[mBEEF] wurtzite BP (P63mc): hole eff. mass (directional harmonic avg.) = 0.355 m_0
[LDA (VWN)] Sc3CoPt2 (P4/mmm): total magnetic moment per atom = 0.04 μB/atom